Relaxed structures from a DFT study of these cases:
- a C vacancy with added 3 H near the interface of SiO2 on the polar faces of 4H-SiC
- a C vacancy near the interface of SiO2 on the polar faces of 4H-SiC

They can include metastable forms and reference structures, such as a clean host or a free molecule. Learned potentials proposed many of the starting structures, and made any amorphous part.

A periodic cell (C90H11O63Si120, net moment 1 μB), relaxed in r2SCAN:
284
Lattice="11.0972 0 0 -0.4268 11.089 0 -0.8096 0.6209 25.9901" pbc="T T T"
C 4.068 4.646 0.485
C 4.936 1.645 0.628
C 3.178 7.636 0.609
C 10.858 0.118 0.744
C 7.968 1.048 0.717
C 1.892 2.392 0.737
C 0.977 5.309 0.709
C 6.167 6.874 0.677
C 8.285 9.035 0.685
C 2.324 10.57 0.735
C 10.02 3.059 0.765
C 7.041 3.899 0.754
C 9.189 6.075 0.794
C 0.189 8.298 0.781
C 5.309 9.827 0.763
Si 2.76 5.864 1.149
Si 3.631 2.91 1.212
Si 7.041 10.329 1.25
Si 6.603 2.184 1.324
Si 5.747 5.141 1.27
Si 7.861 7.331 1.333
Si 4.886 8.096 1.31
Si 1.901 8.829 1.319
Si 4.039 11.053 1.34
Si 1.466 0.671 1.357
Si 0.611 3.587 1.363
Si 8.746 4.327 1.368
Si -0.22 6.594 1.414
Si 9.99 9.508 1.36
Si 9.641 1.371 1.475
C 3.627 2.912 3.139
C 2.758 5.858 3.103
C 1.476 0.68 3.238
C 6.605 2.163 3.211
C 0.626 3.619 3.241
C 8.748 4.369 3.239
C 5.739 5.126 3.171
C 7.884 7.333 3.215
C 4.888 8.084 3.193
C 1.91 8.819 3.206
C 10.008 9.533 3.243
C 7.043 10.322 3.171
C 4.041 11.047 3.219
C 9.614 1.396 3.309
C -0.216 6.583 3.267
Si 6.18 0.439 3.834
Si 3.191 1.193 3.832
Si 5.319 3.401 3.813
Si 2.347 4.14 3.796
Si 7.452 5.607 3.831
Si 4.458 6.356 3.8
Si 1.501 7.088 3.826
Si 6.599 8.583 3.82
Si 3.612 9.314 3.837
Si 0.221 1.907 3.904
Si 8.315 2.645 3.86
Si 10.457 4.855 3.874
Si 9.59 7.816 3.872
Si 0.626 10.04 3.863
Si 8.734 10.762 3.883
C 6.178 0.43 5.726
C 3.192 1.192 5.737
C 8.324 2.648 5.735
C 5.327 3.4 5.712
C 2.35 4.147 5.706
C 7.463 5.612 5.72
C 4.465 6.361 5.705
C 1.494 7.095 5.718
C 6.598 8.58 5.724
C 3.61 9.308 5.727
C 0.214 1.91 5.781
C 10.459 4.862 5.757
C 9.595 7.823 5.756
C 0.629 10.048 5.76
C 8.731 10.769 5.768
Si 6.616 2.158 6.321
Si 3.62 2.921 6.35
Si 5.753 5.133 6.326
Si 2.763 5.873 6.345
Si 4.038 11.026 6.343
Si 1.493 0.684 6.396
Si 9.593 1.409 6.375
Si 0.656 3.64 6.375
Si 8.745 4.375 6.356
Si -0.208 6.593 6.359
Si 7.876 7.343 6.351
Si 4.891 8.085 6.36
Si 1.911 8.814 6.373
Si 10.018 9.547 6.391
Si 7.02 10.293 6.387
C 6.627 2.154 8.186
C 8.749 4.369 8.237
C 5.761 5.146 8.2
C 2.754 5.884 8.229
C -0.205 6.593 8.239
C 7.875 7.352 8.23
C 4.025 11.02 8.226
C 1.494 0.688 8.292
C 9.592 1.406 8.252
C 3.63 2.935 8.258
C 0.672 3.634 8.263
C 4.891 8.094 8.265
C 1.906 8.817 8.266
C 10.017 9.551 8.279
C 7.014 10.301 8.286
Si 4.917 1.665 8.733
Si 7.006 3.874 8.817
Si 4.059 4.694 8.833
Si 9.17 6.125 8.825
Si 7.886 0.939 8.908
Si 1.948 2.407 8.942
Si 10.061 3.118 8.852
Si 1.068 5.36 8.9
Si 6.177 6.863 8.881
Si 3.187 7.596 8.908
Si 0.2 8.311 8.901
Si 8.298 9.066 8.904
Si 5.298 9.825 8.931
Si 2.334 10.533 8.92
Si -0.653 11.279 8.91
H 5.093 1.515 10.203
C 10.082 3.097 10.717
C 6.995 3.856 10.676
C 4.079 4.871 10.688
C 9.16 6.119 10.678
C 7.897 0.937 10.826
C 1.066 5.343 10.816
C 6.174 6.877 10.785
C 3.177 7.619 10.822
C 0.175 8.285 10.795
C 8.279 9.06 10.801
C 2.283 10.492 10.815
C -0.681 11.264 10.809
C 1.941 2.366 10.867
H 3.734 3.877 10.937
C 5.264 9.872 10.853
Si 8.748 4.351 11.111
Si 1.442 0.627 11.437
Si 5.79 5.129 11.38
Si 2.756 5.909 11.447
Si -0.261 6.551 11.402
Si 7.883 7.313 11.394
Si 1.869 8.795 11.438
Si 9.997 9.533 11.407
Si 9.598 1.431 11.466
Si 6.683 2.188 11.543
H 5.002 2.738 11.481
Si 0.646 3.613 11.475
Si 4.883 8.104 11.476
Si 7 10.305 11.453
Si 3.9 11.021 11.659
Si 3.603 2.234 11.817
C 8.738 4.309 12.839
C 1.486 0.633 13.317
C 5.802 5.04 13.269
C -0.29 6.51 13.307
C 7.894 7.249 13.293
C 1.865 8.758 13.325
C 10.004 9.533 13.278
C 7.016 10.26 13.344
C 9.593 1.431 13.447
C 0.571 3.596 13.426
C 2.786 5.816 13.358
C 4.913 8.021 13.421
C 6.646 2.146 13.465
C 4.006 10.877 13.565
C 3.568 2.822 13.651
Si 7.634 5.412 13.808
Si 8.373 2.86 13.93
Si 10.199 4.773 13.863
Si 4.55 6.262 13.931
Si 1.416 7.029 13.915
Si 9.588 7.789 13.865
Si 0.599 9.998 13.926
Si 8.725 10.756 13.948
Si 6.17 0.383 14.023
Si 0.23 1.843 14.021
Si 5.354 3.376 14.016
Si 6.655 8.502 13.977
Si 3.161 1.046 14.134
Si 2.246 4.152 14.075
Si 3.546 9.142 14.103
C 8.742 4.409 15.169
H 1.266 7.081 15.365
O 9.526 7.924 15.499
O 6.083 0.396 15.639
O 5.559 3.628 15.639
O 4.77 6.136 15.568
O 6.977 8.544 15.613
O 0.601 10.157 15.578
O 8.725 10.498 15.582
O 2.92 0.898 15.744
O 0.415 1.628 15.687
O 1.961 4.477 15.681
O 3.284 8.841 15.704
Si 8.475 8.987 16.152
Si 1.454 0.475 16.299
H 8.729 4.465 16.254
Si 5.175 4.905 16.556
H 10.395 1.789 17.119
Si 2.375 5.089 17.129
Si 6.22 0.725 17.195
O 2.407 6.703 17.177
Si 3.054 8.191 17.178
O 7.442 1.768 17.347
O 3.862 4.527 17.422
O 6.244 5.292 17.7
O 8.731 8.942 17.724
O 4.881 1.445 17.773
O 4.525 8.139 17.833
O 6.06 10.385 17.927
O 1.131 11.457 17.899
O 10.012 1.546 17.973
O 2.08 9.079 18.12
O 1.473 4.514 18.343
Si 8.597 2.155 18.406
O 8.701 3.777 18.531
O 8.938 6.478 18.726
Si 5.553 9.039 18.681
Si 8.369 7.979 18.969
Si 1.449 10.287 18.997
O 6.758 8.043 19.084
Si 4.549 2.195 19.175
O 2.982 2.564 19.314
Si 5.866 5.028 19.295
O 5.474 3.47 19.447
Si 8.689 5.072 19.506
Si 1.867 3.663 19.678
O 0.039 9.957 19.692
O 8.153 1.45 19.794
H 4.812 5.913 19.781
O 4.813 9.517 20.022
O 0.516 2.962 20.236
O 7.218 5.219 20.169
O 2.476 10.653 20.218
O 4.962 1.133 20.313
O 9.006 8.582 20.314
O 9.801 4.86 20.653
Si 4.035 10.742 20.705
O 2.42 4.638 20.881
Si 10.058 9.677 20.856
Si 8.657 1.167 21.295
Si -0.527 3.596 21.317
O 9.241 10.988 21.334
O 1.049 6.705 21.746
O 9.501 2.479 21.751
O -0.257 9.029 22.115
O 7.336 0.928 22.217
Si 1.644 5.253 22.173
O 4.506 10.655 22.254
O 0.402 4.227 22.511
Si 0.194 7.634 22.762
Si 5.614 11.522 23.076
O 9.964 6.787 23.188
O 2.534 5.525 23.498
O 5.222 1.581 23.829
O 1.148 7.91 24.047
O 8.827 4.464 24.084
O 4.109 3.712 24.205
O 2.623 1.592 24.347
O 9.779 2.043 24.308
O 5.088 6 24.292
O 3.942 8.191 24.251
O 6.686 8.257 24.256
O 2.385 10.12 24.312
O 8.711 10.388 24.315
O 6.16 10.662 24.318
O 0.003 11.244 24.313
Si 9.589 5.877 24.46
Si 3.685 5.189 24.59
Si 4.073 2.218 24.737
Si 5.329 7.523 24.8
Si 2.447 8.567 24.751
Si 7.324 9.678 24.824
Si 1.503 11.326 24.883
Si 9.639 11.634 24.871
Si 8.803 3.128 25.031
O 7.454 2.145 25.308
O -0.093 5.666 25.271
O 8.55 6.773 25.336
H 0.999 3.024 25.632
H 6.264 4.509 25.649
H -0.645 8.873 25.676
H 4.467 10.459 25.661

A periodic cell (C90H11O63Si120, net moment 1 μB), relaxed in r2SCAN:
284
Lattice="11.0972 0 0 -0.4268 11.089 0 -0.8096 0.6209 25.9901" pbc="T T T"
C 4.068 4.621 0.493
C 4.935 1.622 0.631
C 3.179 7.609 0.61
C 10.857 0.094 0.742
C 7.969 1.024 0.714
C 1.892 2.367 0.74
C 0.979 5.286 0.711
C 6.168 6.846 0.679
C 8.284 9.009 0.681
C 2.323 10.543 0.737
C 10.021 3.036 0.765
C 7.042 3.874 0.754
C 9.191 6.05 0.799
C 0.189 8.271 0.781
C 5.311 9.8 0.762
Si 3.63 2.885 1.218
Si 2.76 5.839 1.153
Si 7.042 10.304 1.248
Si 6.604 2.159 1.323
Si 5.748 5.114 1.274
Si 7.862 7.304 1.334
Si 4.887 8.067 1.311
Si 1.901 8.8 1.321
Si 4.04 11.026 1.339
Si 1.465 0.645 1.358
Si 0.611 3.563 1.365
Si 8.745 4.302 1.371
Si -0.217 6.569 1.419
Si 9.991 9.482 1.357
Si 9.641 1.348 1.473
C 3.625 2.883 3.144
C 2.757 5.828 3.107
C 1.475 0.652 3.239
C 6.605 2.136 3.211
C 0.624 3.594 3.243
C 8.744 4.343 3.244
C 5.739 5.094 3.174
C 7.885 7.302 3.217
C 4.89 8.05 3.193
C 1.91 8.787 3.209
C 10.01 9.504 3.24
C 7.046 10.294 3.168
C 4.043 11.017 3.217
C 9.613 1.373 3.307
C -0.212 6.557 3.274
Si 6.182 0.411 3.831
Si 3.191 1.16 3.831
Si 5.318 3.371 3.818
Si 2.344 4.113 3.8
Si 7.446 5.578 3.84
Si 4.457 6.319 3.803
Si 1.506 7.056 3.839
Si 6.602 8.554 3.816
Si 3.614 9.281 3.833
Si 0.219 1.881 3.903
Si 8.312 2.619 3.865
Si 10.453 4.83 3.877
Si 9.591 7.789 3.875
Si 0.629 10.01 3.863
Si 8.74 10.737 3.876
C 6.184 0.4 5.722
C 3.192 1.151 5.733
C 8.316 2.622 5.743
C 5.32 3.363 5.719
C 2.343 4.115 5.71
C 7.448 5.581 5.735
C 4.463 6.314 5.708
C 1.504 7.058 5.741
C 6.602 8.549 5.716
C 3.616 9.266 5.718
C 0.211 1.885 5.781
C 10.45 4.84 5.757
C 9.594 7.795 5.76
C 0.635 10.015 5.761
C 8.744 10.745 5.755
Si 6.608 2.127 6.332
Si 3.607 2.882 6.345
Si 4.895 8.035 6.34
Si 4.044 10.981 6.332
Si 1.491 0.656 6.394
Si 9.59 1.385 6.375
Si 0.644 3.619 6.372
Si 8.737 4.351 6.363
Si 5.736 5.088 6.355
Si 2.774 5.825 6.378
Si -0.206 6.568 6.366
Si 7.874 7.313 6.355
Si 1.921 8.784 6.381
Si 10.024 9.52 6.388
Si 7.038 10.266 6.364
C 6.608 2.125 8.211
C 3.6 2.871 8.238
C 8.739 4.353 8.241
C 5.732 5.082 8.248
C -0.2 6.58 8.245
C 7.871 7.321 8.235
C 4.9 8.023 8.227
C 7.048 10.274 8.248
C 4.049 10.953 8.21
C 1.488 0.666 8.288
C 9.582 1.39 8.254
C 0.646 3.626 8.253
C 2.775 5.819 8.286
C 1.926 8.792 8.281
C 10.029 9.53 8.274
Si 4.89 1.607 8.715
Si 7.009 3.846 8.844
Si 9.176 6.111 8.83
Si 5.357 9.732 8.846
Si 7.873 0.915 8.904
Si 1.904 2.4 8.928
Si 10.041 3.109 8.854
Si 4.042 4.564 8.936
Si 1.061 5.343 8.915
Si 6.172 6.804 8.888
Si 3.205 7.551 8.914
Si 0.217 8.301 8.904
Si 8.317 9.038 8.896
Si 2.35 10.527 8.919
Si -0.66 11.264 8.906
H 4.815 1.409 10.175
C 10.03 3.114 10.72
C 7.038 3.88 10.7
C 9.188 6.142 10.683
C 5.487 9.629 10.709
C 7.849 0.933 10.832
C 1.823 2.438 10.836
C 1.053 5.356 10.828
C 6.171 6.792 10.792
C 3.208 7.559 10.826
C 0.224 8.316 10.797
C 8.338 9.037 10.796
C 2.288 10.569 10.819
C -0.707 11.283 10.805
C 4.04 4.51 10.862
H 4.852 10.499 11.014
Si 8.757 4.394 11.131
Si 1.404 0.707 11.428
Si 5.771 5.063 11.415
Si -0.238 6.592 11.408
Si 7.888 7.299 11.395
Si 1.924 8.827 11.435
Si 10.032 9.544 11.408
Si 7.072 10.264 11.437
Si 9.573 1.446 11.465
H 5.293 2.249 11.478
Si 0.571 3.653 11.473
Si 2.771 5.818 11.475
Si 4.917 8.033 11.464
Si 6.765 2.268 11.601
Si 4.051 0.451 11.735
Si 3.47 2.814 11.689
C 8.746 4.367 12.862
C 1.467 0.72 13.306
C 5.815 5.102 13.304
C -0.278 6.573 13.312
C 7.901 7.297 13.295
C 1.88 8.84 13.309
C 10.016 9.586 13.281
C 7.009 10.302 13.328
C 9.579 1.479 13.447
C 0.555 3.661 13.437
C 2.777 5.89 13.382
C 4.913 8.089 13.412
C 6.677 2.223 13.519
C 3.977 11.051 13.545
C 3.547 2.995 13.634
Si 7.642 5.471 13.828
Si 10.205 4.841 13.881
Si 4.546 6.331 13.944
Si 1.425 7.117 13.912
Si 9.595 7.845 13.866
Si 0.612 10.08 13.915
Si 8.722 10.802 13.946
Si 6.172 0.457 14.009
Si 0.206 1.909 14.021
Si 8.391 2.925 13.969
Si 5.354 3.456 14.048
Si 6.656 8.55 13.971
Si 3.128 1.217 14.106
Si 2.217 4.256 14.118
Si 3.549 9.259 14.06
C 8.757 4.473 15.193
H 1.268 7.196 15.359
O 9.528 7.972 15.499
O 6.085 0.403 15.629
O 4.768 6.207 15.579
O 6.975 8.583 15.607
O 0.646 10.24 15.566
O 8.72 10.539 15.579
O 2.883 1.092 15.723
O 0.363 1.684 15.687
O 5.543 3.686 15.674
O 1.888 4.575 15.715
O 3.315 8.955 15.674
Si 8.469 9.027 16.151
Si 1.452 0.573 16.289
H 8.747 4.533 16.278
Si 5.159 4.976 16.572
H 10.367 1.812 17.114
Si 2.35 5.189 17.148
Si 3.068 8.286 17.142
Si 6.22 0.756 17.182
O 2.404 6.803 17.157
O 7.433 1.809 17.337
O 3.834 4.61 17.422
O 6.226 5.364 17.716
O 8.72 8.973 17.723
O 4.875 1.464 17.765
O 4.536 8.201 17.802
O 1.553 0.443 17.889
O 6.082 10.428 17.927
O 9.997 1.581 17.979
O 2.103 9.174 18.091
Si 8.58 2.186 18.409
O 1.47 4.622 18.38
O 8.68 3.807 18.544
O 8.92 6.505 18.729
Si 5.555 9.087 18.674
Si 8.359 8.01 18.968
Si 1.446 10.355 18.982
O 6.749 8.086 19.096
Si 4.539 2.235 19.156
O 2.974 2.619 19.277
Si 5.853 5.072 19.306
O 5.468 3.509 19.417
Si 8.674 5.103 19.517
Si 1.868 3.716 19.678
O 0.041 9.995 19.676
O 8.139 1.469 19.793
H 4.796 5.944 19.81
O 4.791 9.569 19.999
O 0.514 3.008 20.221
O 7.204 5.253 20.184
O 2.462 10.716 20.213
O 4.946 1.188 20.312
O 9.011 8.61 20.306
O 9.788 4.89 20.662
Si 4.023 10.793 20.695
Si 10.067 9.702 20.845
O 2.436 4.649 20.906
Si 8.657 1.185 21.291
Si -0.531 3.622 21.311
O 9.249 11.011 21.329
O 9.501 2.499 21.74
O 1.049 6.712 21.75
O -0.253 9.035 22.101
O 7.342 0.94 22.221
Si 1.645 5.262 22.187
O 4.502 10.686 22.24
O 0.397 4.24 22.512
Si 0.186 7.641 22.759
Si 5.62 11.526 23.077
O 9.961 6.79 23.193
O 2.525 5.534 23.518
O 5.235 1.577 23.848
O 1.136 7.913 24.049
O 8.838 4.447 24.083
O 4.078 3.692 24.2
O 2.623 1.565 24.348
O 9.784 2.021 24.303
O 5.088 5.971 24.297
O 3.941 8.162 24.252
O 6.684 8.232 24.256
O 2.399 10.1 24.318
O 8.71 10.366 24.313
O 6.16 10.637 24.3
O 0.005 11.215 24.314
Si 9.593 5.864 24.459
Si 3.679 5.172 24.599
Si 4.067 2.2 24.741
Si 5.33 7.497 24.801
Si 2.448 8.545 24.752
Si 7.321 9.655 24.819
Si 1.504 11.3 24.885
Si 9.64 11.611 24.868
Si 8.81 3.108 25.028
O 7.463 2.12 25.306
O -0.089 5.652 25.271
O 8.551 6.75 25.34
H 1 3 25.635
H 6.266 4.485 25.65
H -0.642 8.842 25.676
H 4.469 10.429 25.66

A periodic cell (C90H11O63Si120, charge +1), relaxed in r2SCAN:
284
Lattice="11.0972 0 0 -0.4268 11.089 0 -0.8096 0.6209 25.9901" pbc="T T T"
C 4.066 4.646 0.482
C 4.933 1.645 0.625
C 3.176 7.636 0.607
C 10.854 0.118 0.742
C 7.964 1.047 0.715
C 1.889 2.391 0.734
C 0.974 5.309 0.706
C 6.165 6.874 0.675
C 8.282 9.034 0.684
C 2.321 10.569 0.732
C 10.016 3.058 0.764
C 7.038 3.899 0.753
C 9.186 6.075 0.794
C 0.185 8.297 0.78
C 5.306 9.826 0.761
Si 2.758 5.864 1.141
Si 3.629 2.91 1.204
Si 7.038 10.329 1.244
Si 6.6 2.184 1.318
Si 5.744 5.142 1.264
Si 7.858 7.331 1.329
Si 4.883 8.095 1.304
Si 1.898 8.828 1.313
Si 4.035 11.053 1.333
Si 1.462 0.67 1.351
Si 0.607 3.586 1.357
Si 8.743 4.326 1.364
Si -0.222 6.594 1.41
Si 9.987 9.508 1.356
Si 9.638 1.371 1.47
C 3.624 2.912 3.136
C 2.755 5.857 3.101
C 1.472 0.68 3.236
C 6.602 2.163 3.21
C 0.623 3.618 3.24
C 8.744 4.369 3.239
C 5.737 5.126 3.169
C 7.881 7.333 3.216
C 4.886 8.084 3.191
C 1.906 8.818 3.204
C 10.004 9.533 3.242
C 7.04 10.322 3.17
C 4.038 11.047 3.217
C 9.61 1.396 3.309
C -0.218 6.583 3.267
Si 6.177 0.439 3.826
Si 3.187 1.192 3.822
Si 5.316 3.402 3.804
Si 2.343 4.141 3.786
Si 7.449 5.608 3.826
Si 4.455 6.355 3.793
Si 1.499 7.086 3.819
Si 6.596 8.584 3.814
Si 3.608 9.312 3.827
Si 0.216 1.906 3.898
Si 8.311 2.646 3.855
Si 10.454 4.855 3.868
Si 9.588 7.816 3.867
Si 0.623 10.039 3.856
Si 8.73 10.762 3.878
C 6.173 0.431 5.725
C 3.186 1.19 5.731
C 8.318 2.65 5.736
C 5.324 3.402 5.708
C 2.346 4.148 5.702
C 7.461 5.614 5.722
C 4.463 6.361 5.705
C 1.493 7.092 5.718
C 6.595 8.582 5.725
C 3.606 9.304 5.721
C 0.208 1.91 5.782
C 10.458 4.861 5.756
C 9.592 7.822 5.757
C 0.625 10.045 5.759
C 8.727 10.769 5.769
Si 6.61 2.161 6.311
Si 3.615 2.922 6.33
Si 8.744 4.377 6.349
Si 5.75 5.134 6.319
Si 2.764 5.87 6.34
Si 7.874 7.345 6.346
Si 4.031 11.02 6.325
Si 1.488 0.682 6.386
Si 9.586 1.41 6.369
Si 0.654 3.639 6.366
Si -0.208 6.592 6.353
Si 4.888 8.085 6.352
Si 1.907 8.81 6.364
Si 10.015 9.546 6.385
Si 7.015 10.296 6.381
C 6.615 2.163 8.19
C 3.626 2.932 8.243
C 8.752 4.373 8.238
C 5.76 5.148 8.204
C 2.76 5.877 8.235
C -0.203 6.592 8.238
C 7.873 7.357 8.232
C 4.015 11.012 8.21
C 1.486 0.684 8.291
C 9.581 1.409 8.257
C 0.673 3.631 8.263
C 4.887 8.095 8.266
C 1.903 8.81 8.264
C 10.012 9.552 8.281
C 7.006 10.309 8.293
Si 4.903 1.655 8.694
Si 10.063 3.119 8.846
Si 7.012 3.886 8.803
Si 4.062 4.68 8.829
Si 9.172 6.133 8.818
Si 7.868 0.951 8.898
Si 1.952 2.401 8.922
Si 1.07 5.358 8.895
Si 6.174 6.868 8.876
Si 3.186 7.591 8.903
Si 0.196 8.31 8.896
Si 8.293 9.073 8.901
Si 5.288 9.827 8.922
Si 2.326 10.525 8.904
Si -0.664 11.281 8.903
H 4.94 1.488 10.156
C 10.1 3.101 10.718
C 7.027 3.912 10.671
C 4.098 4.821 10.704
C 9.169 6.141 10.677
C 7.818 0.98 10.838
C 1.075 5.341 10.817
C 6.171 6.892 10.786
C 3.18 7.602 10.823
C 0.169 8.286 10.795
C 8.267 9.082 10.804
C 2.257 10.472 10.808
C -0.705 11.276 10.81
C 1.99 2.354 10.858
C 5.245 9.888 10.858
H 3.736 3.833 10.968
Si 8.788 4.384 11.109
Si 1.433 0.623 11.436
Si 5.8 5.155 11.388
Si -0.252 6.556 11.403
Si 7.883 7.328 11.396
Si 1.86 8.773 11.44
Si 9.991 9.536 11.41
Si 9.59 1.45 11.477
H 5.144 2.617 11.513
Si 0.672 3.613 11.475
Si 2.767 5.891 11.453
Si 4.878 8.105 11.482
Si 6.98 10.316 11.466
Si 6.781 2.333 11.592
Si 3.845 10.965 11.668
Si 3.625 2.191 11.842
C 8.749 4.306 12.838
C 1.494 0.633 13.313
C 5.815 5.045 13.274
C -0.284 6.509 13.309
C 7.901 7.253 13.294
C 1.868 8.752 13.327
C 10.008 9.536 13.28
C 0.587 3.593 13.423
C 2.797 5.812 13.361
C 4.917 8.021 13.426
C 7.018 10.264 13.351
C 9.598 1.433 13.454
C 6.651 2.154 13.465
C 3.597 2.818 13.638
C 4.006 10.869 13.567
Si 7.646 5.418 13.81
Si 8.397 2.865 13.948
Si 10.215 4.773 13.862
Si 4.559 6.265 13.942
Si 1.422 7.024 13.922
Si 9.594 7.791 13.871
Si 0.604 9.996 13.93
Si 6.173 0.375 14.032
Si 0.241 1.842 14.027
Si 5.37 3.391 14.038
Si 6.66 8.501 13.986
Si 8.73 10.753 13.958
Si 3.166 1.038 14.146
Si 2.257 4.155 14.079
Si 3.546 9.13 14.117
C 8.747 4.407 15.17
H 1.272 7.07 15.37
O 9.53 7.925 15.501
O 6.07 0.427 15.637
O 4.782 6.138 15.573
O 6.983 8.544 15.615
O 0.609 10.163 15.577
O 8.728 10.497 15.587
O 2.921 0.912 15.749
O 0.421 1.631 15.686
O 5.571 3.638 15.651
O 1.978 4.464 15.68
O 3.281 8.837 15.711
Si 8.48 8.986 16.165
Si 1.455 0.478 16.312
H 8.729 4.456 16.256
Si 5.182 4.914 16.576
H 10.413 1.83 17.15
Si 2.377 5.083 17.138
Si 6.224 0.73 17.205
O 2.406 6.698 17.169
Si 3.051 8.187 17.192
O 7.455 1.763 17.341
O 3.865 4.527 17.425
O 6.249 5.3 17.715
O 8.738 8.941 17.732
O 4.888 1.45 17.783
O 4.525 8.134 17.835
O 6.06 10.376 17.905
O 1.135 11.456 17.905
O 10.017 1.547 17.984
O 2.074 9.077 18.122
O 1.469 4.503 18.339
Si 8.599 2.156 18.415
O 8.7 3.779 18.527
O 8.94 6.477 18.725
Si 5.555 9.038 18.68
Si 8.372 7.977 18.978
Si 1.447 10.283 19.01
O 6.76 8.043 19.079
Si 4.551 2.198 19.187
O 2.985 2.566 19.311
Si 5.874 5.031 19.315
O 5.479 3.473 19.452
Si 8.697 5.072 19.51
Si 1.865 3.659 19.683
O 0.033 9.956 19.693
O 8.146 1.447 19.795
H 4.819 5.916 19.798
O 4.816 9.525 20.014
O 0.519 2.953 20.239
O 7.229 5.219 20.18
O 2.477 10.649 20.223
O 4.959 1.134 20.323
O 9.004 8.581 20.322
O 9.814 4.858 20.647
Si 4.036 10.742 20.712
O 2.417 4.642 20.876
Si 10.056 9.678 20.863
Si 8.653 1.167 21.299
Si -0.523 3.592 21.32
O 9.24 10.991 21.334
O 9.495 2.483 21.747
O 1.046 6.706 21.744
O -0.255 9.032 22.119
O 7.334 0.926 22.219
Si 1.643 5.255 22.172
O 4.51 10.646 22.257
O 0.406 4.224 22.512
Si 0.191 7.634 22.762
Si 5.613 11.519 23.08
O 9.961 6.788 23.187
O 2.535 5.529 23.494
O 5.218 1.579 23.827
O 1.145 7.907 24.049
O 8.822 4.465 24.083
O 4.107 3.712 24.203
O 3.941 8.19 24.25
O 2.618 1.593 24.345
O 9.774 2.042 24.305
O 5.089 5.998 24.291
O 6.686 8.256 24.254
O 2.384 10.12 24.309
O 8.71 10.385 24.314
O 6.159 10.663 24.324
O 0 11.243 24.311
Si 9.585 5.877 24.457
Si 3.685 5.19 24.585
Si 4.069 2.217 24.732
Si 2.446 8.566 24.747
Si 5.329 7.523 24.795
Si 7.323 9.676 24.822
Si 1.5 11.326 24.877
Si 9.636 11.633 24.867
Si 8.798 3.128 25.026
O 7.449 2.144 25.308
O -0.097 5.663 25.27
O 8.549 6.774 25.336
H 0.995 3.024 25.629
H 6.262 4.509 25.648
H -0.649 8.872 25.674
H 4.464 10.458 25.659
